Q: What does rev-vdW-DF2 give for MoH2Cp2 adsorbed on Mo(110) (remark: some starts fell apart, so it may be short-lived)?
A: The ΔZPE of adsorption is -0.13 eV, the net Bader charge of the adsorbate is -1.12 e, the Δφ on adsorption at 1.75 nm² per adsorbate is -0.94 eV and the highest adsorbate normal-mode frequency (harmonic approximation) is 3149 cm-1.